According to r2SCAN, near-interfacial V_O defect containing 2 added H atoms, a-La2O3 on a-SiO2 (at a depth of 1.8 Å in amorphous La2O3 from interface 1) (remark: one site in one model; the defect moves or rebonds away from this site; a lower structure may be missing; the passivant doesn't stay bonded at the defect; an unsure charge correction; its depth differs with its charge; includes a wider rearrangement of the stack; not checked against measurements) has a BE (positive if bound) vs. 2 separate interstitial H 5.5 Å into a-La2O3, EF at the a-La2O3 gap centre of -0.77 eV.